DFT results

Na2ZnSiS2Se2 (Fmm2)
functional: DFT (PBEsol)
remark: without LO-TO splitting
ω_max(Γ): 483 cm⁻¹